At the rev-vdW-DF2 level, neutral V_Ti in rhombohedral Hf₂Ti₂C₃N (R3̄m, No. 166) (32-site supercell) shows an average DOS within approximately ±0.4 eV of the Fermi level of 0.220 states/eV per atom.
According to MS1, a neutral B interstitial in AlB7P6As2 (P3m1) (48-atom cell) has an average DOS within approximately ±0.4 eV of the Fermi level of 0.102 states/eV per atom.